DFT results

HSE06 ΔSCF on r2SCAN+rVV10 geometries predicts that a C atom (in a molecule with no bond to the surface; bonded to H and 2 N; C-N 1.32 to 1.36 Å) of intact adsorbed 1,2,4-triazole on OH-terminated α-cristobalite SiO$_{2}$(101) bearing 4.9 single Si–OH groups per square nanometer (adsorbed at an areal density of 0.61/nm²) (remark: not checked against measurements) has a core-level C 1s binding-energy shift (relative to C bonded to H and 2 N in gaseous triazole, 1.32 and 1.36 Å from its heavy neighbours) of 0.42 eV.